Simulation summary

Compound	Space group	System	Theory	Remark	Result
Ti2LaKO6	P4/mmm, tetragonal	under +2.4% shear between [100] and [001]	MACE-MPA-0 (machine-learned potential)	-	strain energy per atom 2.070 meV per atom; τ 2.272 GPa
TiPbO3	Amm2, orthorhombic	(001) in-plane biaxial strain of +2%	DFT (PBE)	-	strain energy per atom 8.989 meV per atom; mean in-plane stress (negative in compression) 5.365 GPa
AlB3N4	P-43m	+4.5% uniaxial strain along [111], other dimensions held	PBEsol+D3(BJ)	-	strain energy per atom 27.32 meV per atom; axial stress under uniaxial loading (tensile positive) 27.63 GPa
Zr2HfN3	Immm, orthorhombic	(100) in-plane biaxial strain of +2%	PET-OMat-S (machine-learned potential)	-	strain energy per atom 12.64 meV per atom; mean in-plane stress (negative in compression) 8.397 GPa
SnSi3C4	P3m1, trigonal	(0001) in-plane biaxial strain of -3%	DFT (PBEsol)	-	strain energy per atom 34.28 meV per atom; mean in-plane stress (negative in compression) -16.61 GPa
Bi2VAsO8	I-4	-0.8% biaxial strain in the (110) plane	DFT (PBE)	-	strain energy per atom 1.032 meV per atom; mean in-plane stress (negative in compression) -1.508 GPa
alpha-cristobalite SiO2	P41212, tetragonal	[001] axis strained by +2%, remaining dimensions unchanged	non-SCC DFTB (tight binding)	-	strain energy per atom 0.677 meV per atom; axial stress under uniaxial loading (tensile positive) 0.812 GPa
beta-PdCu	-	(001) in-plane biaxial strain of -2%	SevenNet-0 (machine-learned potential)	-	strain energy per atom -0.862 meV per atom; mean in-plane stress (negative in compression) 0.515 GPa
CdHgS2	P63mc, hexagonal	under +0.75% shear between [0001] and [11-20]	SevenNet-l3i5+D3(BJ) (machine-learned potential)	-	strain energy per atom 0.044 meV per atom; τ 0.075 GPa
rh-In2O3	-	+2% biaxial strain in (11-20), no Poisson relaxation	PET-OMat-S+D3(BJ) (machine-learned potential)	-	strain energy per atom 10.36 meV per atom; mean in-plane stress (negative in compression) 6.072 GPa
NaCl-type LaN	-	(001) in-plane biaxial strain of +3%	PBE+D3(BJ)	-	strain energy per atom 23.52 meV per atom; mean in-plane stress (negative in compression) 6.382 GPa
Hf3SnO8	Amm2	+3.6% biaxial strain in the (001) plane, other dimensions held	PET-MAD-S 1.6+D3(BJ) (machine-learned potential)	-	strain energy per atom 50.93 meV per atom; mean in-plane stress (negative in compression) 18.76 GPa
MoReO6	Pmm2, orthorhombic	[010] axis strained by -4.5%, remaining dimensions unchanged	MACE-MPA-0 (machine-learned potential)	-	strain energy per atom 42.27 meV per atom; axial stress under uniaxial loading (tensile positive) -21.51 GPa
Cd2BiTaO6	R-3	-2% biaxial strain in the (0001) plane	MACE-MPA-0 (machine-learned potential)	-	strain energy per atom 9.100 meV per atom; mean in-plane stress (negative in compression) -5.038 GPa
WS3	Pm-3m, cubic	(001) in-plane biaxial strain of +1.5%	SevenNet-0 (machine-learned potential)	-	strain energy per atom 8.064 meV per atom; mean in-plane stress (negative in compression) 3.237 GPa
ZnHgBa2O4	P4/mmm, tetragonal	(001) in-plane biaxial strain of +2%	DFT (PBE)	-	strain energy per atom 6.172 meV per atom; mean in-plane stress (negative in compression) 2.620 GPa
InGa6AlN8	Pm	+1% biaxial strain in the (010) plane	DFT (PBEsol)	-	strain energy per atom 2.681 meV per atom; mean in-plane stress (negative in compression) 3.613 GPa
Mo2W	P-3m1, trigonal	uniaxial strain ∥ [0001]: +3%	DFT (PBEsol)	doubtful	strain energy per atom 13.00 meV per atom
PtTiZr2Si4	Pm, monoclinic	(001) in-plane biaxial strain of +2%	PET-MAD-S 1.6 (machine-learned potential)	-	strain energy per atom 5.788 meV per atom; mean in-plane stress (negative in compression) 2.652 GPa
In2ScYN4	Cm, monoclinic	+2% biaxial strain in (100), no Poisson relaxation	DFT (LDA)	-	strain energy per atom 13.76 meV per atom; mean in-plane stress (negative in compression) 8.480 GPa
CdSnSSe	-	2D sheet, in-plane strain: +1.6%, biaxial	DFT (LDA)	-	strain energy per atom 1.874 meV per atom; average in-plane stress σ2D (+ tensile, − compressive) 0.430 N/m
Bi2Sb2Se3Te3	R3m, rhombohedral	[1-100] axis strained by +2%, remaining dimensions unchanged	PBE+D3(BJ)	-	strain energy per atom 2.997 meV per atom; axial stress under uniaxial loading (tensile positive) 1.603 GPa
kesterite-type ZnCu2GeTe4	-	(001) in-plane biaxial strain of -1.6%	DFT (LDA)	-	strain energy per atom 3.356 meV per atom; mean in-plane stress (negative in compression) -1.279 GPa
AlGaSb2	R3m, rhombohedral	+2.4% biaxial strain in (0001), no Poisson relaxation	PET-OMAD-S (machine-learned potential)	-	strain energy per atom 11.95 meV per atom; mean in-plane stress (negative in compression) 2.667 GPa
TiGeO4	Cmmm	+1% biaxial strain in the (010) plane	DFT (PBEsol)	-	strain energy per atom 3.655 meV per atom; mean in-plane stress (negative in compression) 6.240 GPa
FeCo	Cmm2, orthorhombic	(010) in-plane biaxial strain of +3%	WC	doubtful: it includes the strain energy of another functional's geometry	strain energy per atom 17.58 meV per atom
MoWS3Se	P3m1, trigonal	(0001) in-plane biaxial strain of -1.5%	SevenNet-l3i5+D3(BJ) (machine-learned potential)	-	strain energy per atom 6.502 meV per atom; mean in-plane stress (negative in compression) -3.966 GPa
Mo2Ga5	P4/mbm	+5.4% shear strain between [100] and [001]	SevenNet-0 (machine-learned potential)	-	strain energy per atom -9.723 meV per atom; τ 0.059 GPa
Al2GaScO6	R3, rhombohedral	(0001) in-plane biaxial strain of +4.5%	CHGNet 0.3.0 (machine-learned potential)	-	strain energy per atom 44.46 meV per atom; mean in-plane stress (negative in compression) 16.05 GPa
NbTaLi2O6	R3, rhombohedral	+2% biaxial strain in (0001), no Poisson relaxation	SevenNet-0 (machine-learned potential)	-	strain energy per atom 5.873 meV per atom; mean in-plane stress (negative in compression) 4.035 GPa
TiZrPb2O6	Pmm2, orthorhombic	+1% biaxial strain in (100), no Poisson relaxation	DFT (PBEsol)	-	strain energy per atom 1.822 meV per atom; mean in-plane stress (negative in compression) 2.406 GPa
Cu5YBa2S6	C2/m, monoclinic	(100) in-plane biaxial strain of -0.75%	MACE-MPA-0 (machine-learned potential)	-	strain energy per atom 0.810 meV per atom; mean in-plane stress (negative in compression) -0.843 GPa